Computed values

Ag2InGaTe4 (Aem2) | PET-OMat-S (machine-learned potential) | atomic volume: 33.6 Å^3/atom
TaNbN2 (P-6m2), +3% uniaxial strain along [11-20] | DFT-LDA | atomic volume: 10.7 Å^3/atom
LiBaPrTeO6 (F-43m) | SevenNet-l3i5 (machine-learned potential) | atomic volume: 13.1 Å^3/atom
AgAu2Sn (Pmm2) | GGA-PBEsol | atomic volume: 18.4 Å^3/atom